Calculated properties

| crystal | space group | case | functional | remark | maximum zone-center phonon frequency (no LO-TO splitting) [cm-1] |
|---|---|---|---|---|---|
| Ba₂CN₂BrI | Cm | at a pressure of 6 GPa | r2SCAN | without LO-TO splitting | 2056 |
| NbZrSe₄ | P2/m | - | HSE06+D3(BJ) | without LO-TO splitting | 304 |
| Ga₂CoNb | P4/mmm | -3% strain applied along the [100] axis | r2SCAN | without LO-TO splitting | 257 |
| Ga₂BAs₃ | Imm2 | same cell size and shape as Ga₂BP₃ | PBEsol | without LO-TO splitting | 704 |
| Ca4Mg2BiAsSb2 | Pm | - | r2SCAN | without LO-TO splitting | 296 |
| AlZnPdRh | P4mm | at a pressure of 3 GPa | HSE06 | without LO-TO splitting | 344 |
| GaKSe₂ | I4/mcm | same cell size and shape as KGaPo₂ | HISS | without LO-TO splitting | 244 |
| ScSb₃Se₂Te₄ | R3m | - | rVV10 | without LO-TO splitting | 220 |
| Sn₂CGe | P6₃mc | biaxial ε_∥ = -3.6%, (101̄0) plane | r2SCAN | without LO-TO splitting | 587 |
| ordered Hf₀.₇₅Ti₀.₂₅O₂ | C2/m | same cell size and shape as Hf₃ZrO₈ | r2SCAN | without LO-TO splitting | 749 |
| WMnB₄ | Immm | - | HSE06 | doubtful; without LO-TO splitting | 887 |
| ordered Cd₀.₂₅Hg₀.₇₅Te | I4̄2m | shear strain of +4.5% between the [001] and [110] directions | Stillinger-Weber (force field) | without LO-TO splitting | 187 |